[rev-vdW-DF2] bare Cu(111) surface, ordered monolayer of the carboxylic acid C7HF5O2 (R-COOH → RCOO* + ½ H2, R = pentafluorophenyl), 3.04 molecules per nm², 1 per cell (remark: this kind of calculation missed its lab check): film thickness from the topmost atom of the uncoated substrate to the topmost atom of the monolayer, ignoring hydrogen = 6.3 Å
[CCSD(T)//ωB97X-D3(BJ)] gas-phase dissociative electron attachment e⁻ + TiMeF3 → TiF3⁻ + CH3 (remark: not checked against measurements; spin-contaminated): thermodynamic threshold (T = 0 K) = 1.53 eV
[DFT-r2SCAN] amorphous In-Ga-Zn oxide (In:Ga:Zn = 2:3:1), O atom (bonded to 2 In and 2 Ga; 3.59 Å from the defect) at interstitial H (charge -1; as a hydroxyl; nearest metals Zn at 2.5 Å, Ga at 2.6 Å, In at 2.8 Å, In at 2.9 Å and In at 3.0 Å) (remark: such values missed their lab check; a learned potential made the glass; metals trap two of the electrons, and in HSE06 such forms are almost never as stable as charge +1; includes a lasting rearrangement of the glass; the sign means little, as η is near 1): electric quadrupole coupling constant C_Q of the O-17 nucleus = -3.08 MHz, quadrupolar asymmetry = 0.90
[harmonic transition-state theory on RPBE//rev-vdW-DF2] reaction Ti(N(CH3)2)Cl2* → TiCl2* + N(CH3)2* on Si/Ti-terminated C54-TiSi2(131) (axes a < b < c): log10(k1/s⁻¹), forward step, T = 200 °C = -1.6, log10(k1/s⁻¹), forward step, T = 300 °C = 0.7, log10(k1/s⁻¹), forward step, T = 400 °C = 2.3, log10 of the reverse rate constant in s⁻¹ at 300 °C, per site at unit coverages = 0.3
[DFT-r2SCAN] self-trapped holes (a peroxide at charge +2) in amorphous InGaZnO4 (cooled at 3 K/ps), charge +2, as a peroxide ion, with O bonded to Ga at 2.00 Å, Zn at 2.18 Å, and O bonded to In at 2.14 Å, In at 2.32 Å (remark: a learned potential made the glass): bond length d(O-O) = 1.503 Å, highest harmonic wavenumber of the defect with the host atoms frozen = 818 cm^-1, mean Bader atomic charge QB of the specified O atoms = -0.70 e
[B3LYP-D4/C-PCM with no outer waters] dication [Co(NH3)2(H2O)4]²⁺ in water, octahedral, quartet: highest vibrational wavenumber in the harmonic approximation = 3830 cm^-1
[PBEsol on HSE06 geometries] diamond cubic Si (Fd-3m), Zn on Si's site next to Zn on Si's site, charge +1, spin 1/2, about C2h symmetry, nucleus: Si with 3 Si at 2.33 to 2.36 Å and 1 Zn at 2.41 Å, 4.05 Å from the atom with the most spin, mean of 4 alike (remark: probably depends on the cell's size; sensitive to the k-mesh; rough, as it's sensitive to the k-mesh; the isotropic part lacks core polarization): ²⁹Si isotropic hyperfine coupling constant = -5.14 MHz, b(²⁹Si) (A∥ = a + 2b) = -3.50 MHz
[DFT-r2SCAN] layered hexagonal (held flat) Al0.83Sc0.17N with O on 6.25% of the anion sites and compensating vacancies on 2.08% of the cation sites, stress-free, one quasi-random Al39Sc8N45O3 cell (remark: not checked against measurements): a-axis lattice parameter = 3.363 Å, lattice parameter c = 4.208 Å
[DFT-HSE06] m-HfO2, substitutional mercury on the hafnium site (Hg_{Hf}), net spin 1 μB at charge -3 and 0 μB at charge -4, in a metastable form at charge -4 (remark: one charge is never the lowest (negative U)): transition level (3-/4-) above Ev = 5.00 eV, transition level (3-/4-) below Ec = 0.72 eV
[RPBE//r²SCAN+rVV10] clean Ru(0001) surface, reaction Mo(NtBu)2(NMe2)2 → Mo(NtBu)(NMe2)2* + NtBu* (Mo(NtBu)2(NMe2)2 = bis(tert-butylimido)bis(dimethylamido)molybdenum), 1.57 nm² cell (remark: not checked against measurements; other bonds change too): energy change of reaction from isolated reactants to adsorbed products = -0.51 eV
[transition-state theory on HSE06-D3(BJ)//r²SCAN+rVV10] NH2/NH-terminated amorphous Si3N4 (4.3 NH2/nm², 4.3 NH/nm²), reaction N-H* + Hf(NMe2)4 → N-Hf(NMe2)3* + HNMe2 (Hf(NMe2)4 = tetrakis(dimethylamido)hafnium) at a full inhibitor layer of CF3COOH (bound by CF3COOH + NH2* → C2O2F3* + NH3; 3.4 per nm²), less one molecule per cell,, 1.16 nm² cell, gas at 10 Pa (remark: not checked against measurements; its edge-sharing tetrahedra may be unusually reactive; one patch of a glass that a learned potential made; the slab has a lower form; with estimated vibrations): log10 of the net turnover frequency in s⁻¹ at 150 °C, neglecting competing reactions = -7.8, log10 of the net turnover frequency in s⁻¹ at 250 °C, neglecting competing reactions = -7.5, log10 of the net turnover frequency in s⁻¹ at 350 °C, neglecting competing reactions = -7.2
[LAK on r²SCAN geometries] amorphous In-Ga-Zn-O (In:Ga:Zn = 5:1:3), O atom (bonded to 2 In and 1 Zn; 2.59 Å from the defect) at interstitial H (charge +1; as a hydroxyl; nearest metals Zn at 2.3 Å, Zn at 2.6 Å, In at 2.6 Å, In at 2.6 Å and Ga at 2.8 Å) (remark: such values missed their lab check; a learned potential made the glass): electric quadrupole coupling constant C_Q of the O-17 nucleus = 3.76 MHz
[CCSD(T)//ωB97X-D3(BJ)] the gas-phase ion-pair formation e⁻ + GaH2(OiPr) → GaH(OiPr)⁺ + H⁻ + e⁻ (remark: not checked against measurements): thermodynamic threshold (T = 0 K) = 9.49 eV
[PBEsol on HSE06 geometries] alpha-quartz SiO2, carbon–hydrogen complex (C_{O}–H_{i}), charge 0, spin 1/2, about C1 symmetry, nucleus: C with 1 H at 1.08 Å and 2 Si at 1.80 Å, part of the defect and with the most spin: A_iso(¹³C) = 50.8 MHz, dipolar ¹³C hyperfine coupling constant T (A∥ = a_iso + 2T) = 69.1 MHz, integrated spin magnetization in the atom's Voronoi volume = 0.748 electrons
[DFT-r2SCAN] amorphous gallium zinc oxide with an atomic Ga:Zn ratio of 5:1, 13 O atoms (those within 4 Å of the defect) at interstitial H (charge -1; as H on metal; nearest metals Ga at 1.7 Å, Ga at 2.0 Å, Ga at 2.5 Å, Zn at 2.9 Å and Ga at 3.1 Å) (remark: not checked against measurements; a learned potential made the glass; usually not the lowest form at this charge; without the cell's charged background, about 0.2 eV higher per unit of positive charge): average initial-state O 1s core-level binding energy shift relative to the same atoms in the defect-free structure = -0.25 eV
[DFT (LDA)] wurtzite GaN with Li on 4.17% of the cation sites and Ti on 8.33% of the cation sites, stress-free, one quasi-random Ga42Ti4Li2N48 cell, single domain (remark: not checked against measurements): elastic tensor component C11 = 330 GPa, elastic tensor component C12 = 133 GPa, elastic tensor component C13 = 106 GPa, elastic tensor component C33 = 357 GPa, elastic tensor component C44 = 86 GPa